Calculated properties

amorphous InGaZnO4 with 6.9 OH groups/nm², Si atom (in C2H6Si; bonded to 2 C, and to 2 O of the surface) of the adsorbed product of the step O-H* + O-SiMe2(NMe2)* → (O)2SiMe2* + HNMe2 (earlier: SiMe2(NMe2)2 binds at O-H and loses NMe2 as HNMe2), adsorption density 0.86 nm⁻² | PBEsol ΔSCF on r2SCAN+rVV10 geometries (remark: not checked against measurements; one small patch, and a learned potential made the glass; the surface is metastable, as it has a lower form; the product may have lower forms) | Si 2p3/2 BE shift vs. Si bonded to 2 N and 2 C in Me2Si(NMe2)2(g) -0.45 eV
β-silicon nitride (P63/m, no. 176), C_{Si}–H_{i} complex, M_tot = 1 μ_B at q = -2, M_tot = 0 μ_B at q = -3, metastable state at q = -3 | DFT (r2SCAN) (remark: it has rearranged away from the named sites; one charge is never the lowest (negative U); this method missed its lab check) | (−2/−3) triple acceptor level above the valence band 3.73 eV | (−2/−3) triple acceptor level below the conduction band 1.25 eV